First-principles data

crystal & space group & theory & highest zone-centre line's slope with pressure [cm⁻¹ per GPa] & highest zone-centre line's Grüneisen parameter & highest Raman-active line's slope with pressure [cm⁻¹ per GPa] & least Grüneisen parameter of a zone-centre line above 50 cm⁻¹ & bulk modulus under hydrostatic pressure [GPa] & highest vibration at Γ, without the longitudinal shift [cm⁻¹] \\
\hline
Ta$_{2}$V$_{3}$Si$_{3}$ & I4cm & r²SCAN & 3.19 & 1.32 & 3.19 & 0.91 & 214 & 519 \\